Calculated properties

Hg1 Pb1 Se1 Sn2 Te3 in Amm2 | DFT (LDA) | alloy formation enthalpy from the Amm2 parent compounds Pb3HgSeTe3 and Sn3HgSeTe3: -4.875 meV per atom